First-principles data

CoNi4 [I4/m] by MEAM (force field) -> B_0 194 GPa
CO2 phase I by BEEF-vdW -> B_0 10 GPa [lab value: bulk modulus = 6.35 GPa (150 K, adiabatic)]
Y2SSe2 [C2/m] by PET-MAD-S 1.6 (machine-learned potential) -> B_0 45 GPa
ZrWCSi [R3m] by MACE-MPA-0 (machine-learned potential) -> B_0 128 GPa
Mo2WPd3AlGe2 [Pm] by SevenNet-0 (machine-learned potential) -> B_0 159 GPa
CrAg7 [I4/mmm] by SevenNet-0 (machine-learned potential) (remark: not the ground state) -> B_0 89 GPa
Mo3S3Se2Te [P3m1] by GFN1-xTB (tight binding) (remark: doubtful: it relaxed to a cell whose proportions differ from the given one's by over 8%) -> B_0 54 GPa
GaS2 [P-1] by rev-vdW-DF2 -> B_0 23 GPa
InAl4P4As [I-4], lattice parameters set to GaAl4P4As values by DFT (r2SCAN) -> B_0 100 GPa
IrNi8 [I4/mmm] by DFT-PBEsol -> B_0 240 GPa
NiPtSi4 [P21212] by DFT (r2SCAN) -> B_0 153 GPa
Hf3Pt4 [I4/mmm] by PET-OMAD-S (machine-learned potential) -> B_0 161 GPa
Gd2ScO2 [I4/mmm] by PET-OMat-S (machine-learned potential) -> B_0 30 GPa
NbTa2Ge2Si4 [Fmm2] by PET-OMAD-S (machine-learned potential) -> B_0 162 GPa
VNi5As [P4/mmm] by DFT-PBEsol -> B_0 199 GPa
Nb2CuAl3 [R-3m] by DFT (r2SCAN) -> B_0 162 GPa
CaH2Te2 [P-3m1] by DFT (LDA) -> B_0 17 GPa
Rh7Zn [Fm-3m] by DFT-PBEsol -> B_0 270 GPa
CaS2 [Pa-3] by vdW-DF-C09 -> B_0 51 GPa
CoNiAg2 [P-6m2] by EAM (force field) -> B_0 134 GPa
Ru2Cu7 [Immm] by MACE-MPA-0 (machine-learned potential) -> B_0 151 GPa
Co2TaAl [P4/mmm] by PET-OMat-S (machine-learned potential) -> B_0 191 GPa
Zr5NiZn4 [P4/mmm] by MACE-MPA-0 (machine-learned potential) -> B_0 109 GPa
Ga2CuAgO4 [P-6m2] by DFT-PBEsol -> B_0 161 GPa